Simulation summary

When CaSc$_{2}$Te$_{4}$ (P2/m) is calculated with r2SCAN+rVV10, the C$_{46}$ is 8.2 GPa.
When Y$_{4}$AgIn (P4/mmm) is calculated with r²SCAN (remark: metallic, and in good metals electrons carry most of the heat), the electronic part of the thermal conductivity at 300 K derived from the electrical resistivity via the W–F law is 6.6 W m⁻¹ K⁻¹, the K/μ is 1.96, the longitudinal wave velocity is 4.02 km s⁻¹, the transverse wave speed c$_{T}$ is 2.21 km s⁻¹, the average elastic wave velocity v$_{m}$ is 2.47 km s⁻¹, the θ$_{Debye}$ is 241 K and the minimum lattice thermal conductivity is 0.51 W m⁻¹ K⁻¹.
We ran r²SCAN on PuPt$_{2}$Si$_{2}$ (P4/nmm) and found that its mean atomic volume is 17.5 Å3/atom.
We ran r²SCAN on Na$_{5}$AuO$_{2}$Se (P4/mmm) and found that its shear elastic modulus is 17.2 GPa, its E is 45.1 GPa, its Poisson's ratio is 0.31, its volumetric mass density is 3.92 g/cm³, its hydrostatic bulk modulus is 38.2 GPa and its universal anisotropy index A^U is 1.8.